Pb5SnS3Te3 (P3m1), -2.4% uniaxial strain along [0001] | DFT (PBEsol) | strain energy per atom: 2.405 meV per atom | uniaxial stress σ (positive in tension): -1.046 GPa
Sn3S3Se2Te (P3m1), +0.8% biaxial strain in the (0001) plane | r2SCAN+D3(BJ) | strain energy per atom: 1.332 meV per atom | mean biaxial stress (tension positive): 1.019 GPa